* Rb2Ba3Cu2Sb2S10 (P-1), Cl substituting for S (next to 1 Sb), 1 in 20: vdW-DF2 (remark: doubtful: it includes the strain energy of another functional's geometry) substitutional energy -0.97 eV
* Sr-Rh-Zn-Ga compound Sr2Rh4ZnGa3 (C222), Sn_Ga defect (4-fold site), 1 in 9: DFT-r2SCAN substitutional energy 0.13 eV
* Ta2CSb2 (R-3m), Zr substituting for Ta, 1 in 14: rVV10 substitutional energy -0.90 eV
* MnAu3Cu4 (Pmma), Fe substituting for Mn, 1 in 4: r²SCAN+rVV10 (remark: doubtful: it includes the strain energy of another functional's geometry) substitutional energy 0.96 eV
* ZrPdSi (Pnma), Ga substituting for Si, 1 in 8: DFT-r2SCAN substitutional energy 0.81 eV
* InGa4As2Sb3 (F222), Zn_Ga defect (site 2 of 2), 1 in 12: DFT-r2SCAN substitutional energy 0.49 eV
* Mg-Mo-Rh compound MgMoRh2 (P4/mmm), Ca_Mg defect, 1 in 8: PET-OMAD-S (machine-learned potential) substitutional energy 0.90 eV
* tetragonal zircon BiVO4 (I4_1/amd), Ga_V defect, 1 in 6: DFT-HSE06 (remark: doubtful: it includes the strain energy of another functional's geometry) substitutional energy 7.27 eV
* Zr-Ir-Sn compound ZrIrSn (P-62c), Ga_Sn defect, 1 in 12: DFT-PBEsol substitutional energy -0.19 eV
* CdSnAsSb (R3m), Zn_Cd defect, 1 in 7: DFT (LDA) (remark: doubtful: it includes the strain energy of another functional's geometry) substitutional energy -0.12 eV
* In3Ga3P2As4 (P3m1), Cd_In defect (next to 4 P), 1 in 9: r²SCAN+D3(BJ) (remark: doubtful: it includes the strain energy of another functional's geometry) substitutional energy 1.02 eV
* hafnium tungsten nitride HfW3N2 (P4mm), O_N defect (next to 4 Hf and 2 W), 1 in 8: mBEEF (remark: doubtful: it includes the strain energy of another functional's geometry) substitutional energy -1.49 eV
* In3AlN3As (Pm), Te_As defect, 1 in 4: DFT (LDA) (remark: doubtful: it includes the strain energy of another functional's geometry) substitutional energy 0.55 eV
* CdSiP2 (I-42d), Sb substituting for P, 1 in 16: r²SCAN+D3(BJ)-ATM+SOC (remark: doubtful: it includes the strain energy of another functional's geometry) substitutional energy 1.09 eV
* Ca3PtGa3Sn2 (P31m), In substituting for Sn, 1 in 6: DFT-HSE06 substitutional energy 0.60 eV
* Pt-Al compound Pt5Al (C2/m), Zn_Pt defect (site 2 of 3), 1 in 30: DFT-PBEsol substitutional energy -0.72 eV
* WPt6Au (P4/mmm), Pd substituting for Au, 1 in 4: SevenNet-0 (machine-learned potential) substitutional energy -0.15 eV
* orthorhombic LaTaO4, Ba_La defect, 1 in 4: MACE-MPA-0 (machine-learned potential) substitutional energy 2.80 eV
* Nb-V-W compound Nb2VW (P4/mmm), Fe_V defect, 1 in 8: MACE-MPA-0 (machine-learned potential) (remark: not the ground state) substitutional energy -0.14 eV
* rock-salt SnSe, Br_Se defect, 1 in 16: TM (remark: doubtful: it includes the strain energy of another functional's geometry) substitutional energy 0.37 eV
* Ga2TeS (Cm), Zn_Ga defect (site 1 of 6), 1 in 18: r²SCAN+D3(BJ) substitutional energy 0.62 eV
* A15 Mo3Sn, Lu_Mo defect, 1 in 24: DFT-r2SCAN substitutional energy -0.06 eV
* lime (CaO), Sb_Ca defect, 1 in 16: DFT-PBEsol substitutional energy 6.57 eV
* rock-salt BaO (Fm-3m), Zr substituting for Ba, 1 in 16: PET-OMat-S (machine-learned potential) substitutional energy -0.01 eV